According to r²SCAN+rVV10, the reaction Si-C + HF → Si-F + H-C of one molecule with one Si-C bond in hydrogenated amorphous silicon carbonitride (SiCN:H) with 21% H (modelled as Si46N32C26H28) (at one 1.91 Å bond picked for a low product, with the attacked Si bonded to 2 N and 2 C, and the leaving C to 1 H and 3 Si at angles of 84°, 114° and 122° to the bond) (remark: the glass is a bond-switching model; this glass's gap and easiest reactions may be those of defects) has a zero-point correction to the energy of the molecule beside the bond before it reacts (relative to the free gas and the empty glass) of 0.05 eV, a zero-point correction to the transition-state energy (relative to the free gas and the empty glass) of -0.04 eV and a zero-point correction to the reaction energy (from the free gas and the empty glass) of 0.15 eV. At the r²SCAN+rVV10 level, the reaction C=C + HF → C(F)-CH of one molecule with one C=C bond in hydrogenated amorphous carbon (a-C:H, 36 at.% H, C<sub>96</sub>H<sub>54</sub> cell) (at one 1.32 Å bond picked as typical, with the attacked C bonded to 3 C, and the double bond's other C to 3 C at angles of 116° and 126° to the bond) (remark: the glass is a bond-switching model) shows a zero-point correction to the energy of the molecule beside the bond before it reacts (relative to the free gas and the empty glass) of 0.05 eV, a zero-point correction to the transition-state energy (relative to the free gas and the empty glass) of -0.01 eV and a zero-point correction to the reaction energy (from the free gas and the empty glass) of 0.15 eV.